First-principles data

crystal	space group	case	theory	magnetic moment per atom [Bohr magnetons per atom]
NiRu2Ti	P4/mmm	fixed WRu2Ni cell	DFT (LDA)	0.00
CoRuSi	P4/nmm	-	vdW-DF-C09	0.00
ClCuLaNb2O7	P4/mmm	-	PBEsol+SOC	0.05
CoMn2Pb3	Cmmm	fixed Mn2CoSn3 cell	DFT-r2SCAN	1.38